{"compound": "HfTa2Nb2C5", "space_group": "Cm", "method": "DFT-r2SCAN", "DOS near E_F (about ±0.4 eV) [states/eV per atom]": 0.301}
{"compound": "SnSiGe2", "space_group": "P1", "method": "r2SCANh", "remark": "doubtful: the step to a band edge, which was taken from another method's bands, may not hold here", "calculated maximum gap around the Fermi energy [eV]": 0.536, "calculated energy gap between occupied and unoccupied states [eV]": 0.536}
{"compound": "TlGaAl2", "space_group": "P2/m", "method": "DFT-PBE", "DOS near E_F (about ±0.4 eV) [states/eV per atom]": 0.435}
{"compound": "(010) TlBS3 surface", "space_group": "P2_1/c", "system": "thickness t = 5.9 Å", "method": "DFT (LDA)", "electron affinity χ [eV]": 2.9}
{"compound": "Na6S5O", "space_group": "P3", "system": "point defect Li_Na (9-fold site), 1 of 18 replaced", "method": "DFT-PBEsol", "substitution energy [eV]": -0.2}
{"compound": "Cr5Te8", "space_group": "P-3m1", "system": "substitutional vanadium on the Cr site (site 2 of 3), with 20% vanadium", "method": "DFT-PBE", "DOS near E_F (about ±0.4 eV) [states/eV per atom]": 0.423, "spin polarization near E_F [%]": 58.48, "total spin moment per cell [Bohr magnetons]": 12.85, "largest local magnetic moment (spin contribution) [Bohr magnetons]": 2.983}
{"compound": "(100) AlB2N2P surface", "space_group": "Imm2", "system": "thickness t = 5.1 Å", "method": "PBE+D3", "remark": "doubtful: it includes the strain energy of another functional's geometry", "γ_surf [J/m2]": 1.4}
{"compound": "TaIrTe4", "system": "point defect Nb_Ta in a sheet, with 25% niobium", "method": "optB88-vdW", "electron affinity χ [eV]": 4.5}
{"compound": "SiGe2N4", "space_group": "Imma", "method": "PBE+D3(BJ)", "remark": "doubtful: it includes the strain energy of another functional's geometry", "heat of formation [eV/atom]": -0.5}
{"compound": "Zr2ScRu3P3", "space_group": "Amm2", "method": "MACE-MPA-0 (machine-learned potential)", "Hill shear modulus [GPa]": 89.89, "Hill Young's modulus E_H [GPa]": 237.4, "highest Γ-point phonon frequency of the simulation cell [1/cm]": 359.7, "ΔE_mix vs. P-62m ScRuP and P-62m ZrRuP [meV/atom]": -3.255, "Hill-averaged Poisson ratio": 0.321, "longitudinal sound velocity v_l (polycrystalline) [km s⁻¹]": 6.731}
{"compound": "(010) InAl5 surface", "space_group": "C2/m", "system": "thickness t = 4.5 Å", "method": "DFT-PBE", "γ_surf [J/m2]": 0.9}
{"compound": "(001) BaLa2HfO6 surface", "space_group": "P2_1/c", "system": "thickness t = 13.1 Å", "method": "WC", "remark": "doubtful: it includes the strain energy of another functional's geometry", "γ_surf [J/m2]": 1.2}
{"compound": "(101) Co2NiSi6 surface", "space_group": "I4/mmm", "system": "thickness t = 7.4 Å", "method": "DFT-PBEsol", "WF [eV]": 4.9}
{"compound": "Ti3IrSi4", "space_group": "Pm", "system": "point defect V_Ti× (site 1 of 3), 32-atom host supercell", "method": "DFT-r2SCAN", "average nearest-neighbor outward relaxation at the defect site [Å]": -0.135, "maximum host-atom displacement Δr_max [Å]": 0.230}
{"compound": "ScZrCu2", "space_group": "P4/mmm", "system": "point defect V_Zr×, 32-atom simulation cell, with respect to the elemental phases", "method": "PET-OMat-S (machine-learned potential)", "defect formation energy [eV]": 1.8}
{"compound": "(110) HfReS2Te2 surface", "space_group": "Imm2", "system": "thickness t = 10.5 Å", "method": "DFT-PBE", "γ_surf [J/m2]": 0.3}